1. ordered Ge0.5Si0.5O2 (I4_1md, tetragonal): DFT-r2SCAN unit-cell edge length a 6.081 Å, lattice parameter c 5.544 Å, D_calc 5.336 g/cm³, average nearest-neighbor distance 1.783 Å, shortest Si–X distance (X in the first shell) 1.760 Å, maximum distance from Si to its first-shell neighbors 1.857 Å
2. β-Ge2Mo (I4/mmm, tetragonal), -0.8% [110] uniaxial strain: DFT-r2SCAN unit-cell edge length a 3.308 Å, lattice parameter c 8.206 Å, D_calc 8.923 g/cm³, average nearest-neighbor distance 2.663 Å, shortest Mo–X distance (X in the first shell) 2.680 Å, maximum distance from Mo to its first-shell neighbors 2.776 Å; vs observed: unstrained Ge2Mo (β, I4/mmm): a = 3.313, c = 8.195 Å (X-ray diffraction); unstrained Ge2Mo (β, MoSi2 type, I4/mmm): density = 8.91 g/cm³ (calculated from X-ray cell)